Co2Al3 (I4/mmm), (110) surface by r2SCAN => surface formation energy 1.84 J/m²